- Zr₂TiS₄ in C2/m: r²SCAN V_zz(Zr) -5.15 ×10²¹ V/m², quadrupole asymmetry parameter for zirconium 0.11, abs(C_Q) for Zr 21.9 MHz, frequency of the uppermost Zr NQR line 6.56 MHz, V_zz(Ti) -4.84 ×10²¹ V/m², quadrupole asymmetry parameter for titanium 0.85
- TlSr2TaO6 in P21/c: r²SCAN V_zz(Tl) -3.16 ×10²¹ V/m², quadrupole asymmetry parameter for thallium 0.99, V_zz(Sr) -4.76 ×10²¹ V/m², quadrupole asymmetry parameter for strontium 0.23, abs(C_Q) for Sr 35.1 MHz, frequency of the uppermost Sr NQR line 5.82 MHz